First-principles data

Q: What does scalar-relativistic r²SCAN give for a free pair of neutral sodium and technetium atoms (state: lowest found, energy reference: free atoms) (remark: not checked against measurements)?
A: The interatomic potential at 0.2 Å is 8865.9 eV, the interatomic potential at 0.25 Å is 5470.7 eV, the interatomic potential at 0.3 Å is 3560.9 eV, the interatomic potential at 0.35 Å is 2440.8 eV, the interatomic potential at 0.4 Å is 1748.1 eV and the interatomic potential at 0.45 Å is 1284.5 eV.

Task: estimate the scalar-relativistic LDA result for a free pair of neutral chlorine and bismuth atoms (state: lowest found, energy reference: free atoms) (remark: not checked against measurements).
Answer: interatomic potential at 0.7 Å 687.7 eV, interatomic potential at 0.8 Å 419.7 eV and interatomic potential at 0.9 Å 265.4 eV